Simulation summary

PET-OMat-S (machine-learned potential) gives LiTcO4 (space group Cmcm) a lowest optical phonon at the zone centre (negative if imaginary) of 33.02 cm⁻¹. DFT-PBEsol predicts that La4Al3In (space group C2/m) has a lowest optical phonon at the zone centre (negative if imaginary) of 59.63 cm⁻¹. SevenNet-l3i5 (machine-learned potential) gives C40 CrSi2 (space group P6222) (ε = +1% along [0001], all other strain components zero) a lowest optical phonon at the zone centre (negative if imaginary) of 124.9 cm⁻¹. PET-OMat-S (machine-learned potential) predicts that CrZn3 (space group I4/mmm) has a lowest optical phonon at the zone centre (negative if imaginary) of 102.0 cm⁻¹. SevenNet-0+D3(BJ) (machine-learned potential) predicts that LiScPb2O6 (space group R3) has a lowest optical phonon at the zone centre (negative if imaginary) of 108.9 cm⁻¹. hybrid DFT (HSE06) predicts that KIn6 (space group Pm-3m) has a lowest optical phonon at the zone centre (negative if imaginary) of -37.63 cm⁻¹. MACE-MPA-0 (machine-learned potential) predicts that CoPtNi5 (space group R3m) has a lowest optical phonon at the zone centre (negative if imaginary) of 51.46 cm⁻¹. DFT-PBEsol gives Rh8Ge (space group I4/mmm) a lowest optical phonon at the zone centre (negative if imaginary) of 115.5 cm⁻¹. MACE-MPA-0 (machine-learned potential) predicts that BaSn5 (space group P6/mmm) has a lowest optical phonon at the zone centre (negative if imaginary) of 38.46 cm⁻¹. DFT (r2SCAN) gives LiNCO (space group R3m) a lowest optical phonon at the zone centre (negative if imaginary) of 84.58 cm⁻¹, a mean electronic relative permittivity of 2.446, a long-wavelength refractive index (mean over directions) of 1.564 and a birefringence (extraordinary less ordinary index) of 0.303. PET-OMat-S (machine-learned potential) gives Mn2FeRh2CoAl2 (space group P-4m2) a lowest optical phonon at the zone centre (negative if imaginary) of 114.6 cm⁻¹. DFT (r2SCAN) gives Cu2TeSe6 (space group P-31m) a lowest optical phonon at the zone centre (negative if imaginary) of 37.99 cm⁻¹. hybrid DFT (HSE06) predicts that CsLaS2 (space group P63/mmc) has a lowest optical phonon at the zone centre (negative if imaginary) of 34.68 cm⁻¹. DFT (LDA) predicts that Ru2Co5Ni (space group I4/mmm) has a lowest optical phonon at the zone centre (negative if imaginary) of 105.1 cm⁻¹. PET-OMat-S (machine-learned potential) gives Nb4Mn3Fe (space group Pmmm) a lowest optical phonon at the zone centre (negative if imaginary) of 100.8 cm⁻¹. DFT-PBEsol gives Mo3InC2 (space group P63/mmc) a lowest optical phonon at the zone centre (negative if imaginary) of 41.82 cm⁻¹.